Computed values

Fe3AlGe, thin film exposing the (10-11) face, thickness ≈ 8 Å, indices referred to the ordered cell, Ga substituted for the outermost Al / PBEsol+DMFT / largest long-lived d-shell local moment in the paramagnetic state: 2.017 μ_B / maximum instantaneous local moment of a d shell: 2.428 μ_B